DFT results

The band of the antisymmetric deformation of CH3 bonded to N (12 modes per cell) at the reacting site after the step O-H* + Hf(NMe2)4 → O-Hf(NMe2)3* + HNMe2 on Si0.5Ge0.5(100) with each dimer bearing OH at its Si end and H at its Ge end, on alternating sides from dimer to dimer along the row (1.2 nm² per periodic cell) was studied in PBEsol (remark: not checked against measurements; one random arrangement of the alloy; the product may have lower forms), where its infrared intensity (per cell, field normal to the surface) equals 34 km/mol.
Within HSE06//r²SCAN+rVV10, initially bare monoclinic WO3(001), after adsorbing 2.8 HBr per nm² (1.08 nm² cell) is found to have a highest occupied level of the slab's upper half (relative to vacuum) of -7.83 eV and a lowest unoccupied level of the slab's upper half (relative to vacuum) of -6.22 eV.
One NH3 molecule in SiOₓ (amorphous, x = 1.75, cell formula Si40O70) (at one cell's bottleneck, in a ring of 8 Si and 8 O atoms, centred 2.12 Å from the nearest atom of the undisturbed glass, closest contact H to O 2.26 Å) was studied in PBE0-D3(BJ) on r²SCAN+rVV10 geometries (remark: not checked against measurements; the glass is a bond-switching model), where its barrier to permeation (highest point of the easiest path through the glass, relative to the free gas) equals 0.65 eV and its barrier to diffusion (highest point of the easiest path through the glass, relative to the lowest site) equals 1.32 eV.
The point defect Ti_B in c-AsB (charge state -1, 2 unpaired electrons, off-site Ti resembling a vacancy-interstitial pair, free-carrier scattering neglected, defect concentration 1 × 10²⁰ cm⁻³) was studied in HSE06 (partly with r²SCAN force constants) + T-matrix and Boltzmann transport (remark: the same calculation in r2SCAN missed its lab check on dopants that give free carriers; leaves out scattering by the defect's spin or reorientation; from a small supercell, whose images affect the defect strongly), where its lattice thermal conductivity at 300 K (free paths limited by boundaries to 20 nm) equals 13.6 W/(m K), its lattice thermal conductivity at 300 K (free paths limited by boundaries to 100 nm) equals 25.8 W/(m K) and its lattice thermal conductivity at 300 K (free paths limited by boundaries to 1000 nm) equals 42.2 W/(m K).
Within rev-vdW-DF2//r²SCAN+rVV10, the reaction Ti(NMe2)4 → Ti(NMe2)3* + NMe2* (dissociative adsorption) on bare β-Si3N4(0001) (A_cell = 1.50 nm²) (remark: r2SCAN+rVV10 missed its lab check on barriers; a lower path may exist; other bonds change too) is found to have a reverse barrier of 1.86 eV.
Within HSE06 on r²SCAN geometries, an O atom (neighbours Zn at 1.98 Å (which has 4 O), Zn at 2.00 Å (4 O), Zn at 2.16 Å (4 O), In at 2.20 Å (5 O); 1.61 Å from the defect) at an O vacancy (charge +2; the missing O was bonded to 1 In and 3 Zn; nearest metals Zn at 1.8 Å, Zn at 2.0 Å, In at 2.7 Å, Zn at 2.7 Å and In at 3.3 Å) in amorphous indium-zinc oxide (2:1 In:Zn) (remark: such values missed their lab check; a learned potential made the glass) is found to have a quadrupole coupling C_Q of ¹⁷O of -2.02 MHz and a field-gradient asymmetry η of 0.42.
Within LAK on r²SCAN geometries, the metal atom (of those within 4 Å) whose 1s level changes most at an O vacancy (charge +2) in amorphous indium-zinc oxide (5:1 In:Zn) (remark: such values missed their lab check; a learned potential made the glass; some sites include a lasting rearrangement of the glass) is found to have a size of the quadrupole coupling C_Q of ⁶⁷Zn (mean over 6 sites where that is Zn) of 37.7 MHz, a size of the quadrupole coupling C_Q of ⁶⁷Zn (lowest of 6 sites where that is Zn) of 24.5 MHz, a size of the quadrupole coupling C_Q of ⁶⁷Zn (highest of 6 sites where that is Zn) of 56.1 MHz and a scatter (1σ) of the size of the quadrupole coupling C_Q of ⁶⁷Zn (over 6 sites where that is Zn) of 10.5 MHz.
A surface O atom (bonded to 2 Sn, and to Zn of the adsorbate; 0.7 Å below the adsorbate-free surface's top heavy atom) beside the adsorbed product of the step O-ZnEt* + H2O → O-Zn(OH)* + C2H6 (earlier: ZnEt2 binds at O-H and loses Et as C2H6) on SnO2(110) (rutile), hydroxylated, with 4.7 terminal OH/nm² and 4.7 bridging OH/nm² (adsorbed at an areal density of 0.78/nm²) was studied in PBEsol ΔSCF on r²SCAN+rVV10 geometries (remark: its lab check passed, but had no case like this; the product may have lower forms), where its core-level O 1s binding energy (from the vacuum level of the adsorbate-free surface, calibrated to one measured line) equals 536.14 eV and its core-level O 1s binding-energy shift (relative to the substrate's own line) equals 0.20 eV.